Within DFT (r2SCAN), Pd at the Al position in Ga<sub>7</sub>AlAs<sub>8</sub> (space group F-43m) (alloy with an ordered atomic arrangement) is found to have a distance between Pd and its nearest neighbor As in the 0 charge state of 2.42 Å, an off-centre displacement of the Pd atom at charge 0 of 0.03 Å, a distance between Pd and its nearest neighbor As in the -1 charge state of 2.44 Å, an off-centre displacement of the Pd atom at charge -1 of 0.05 Å, a distance between Pd and its nearest neighbor As in the -2 charge state of 2.42 Å and an off-centre displacement of the Pd atom at charge -2 of 0.06 Å.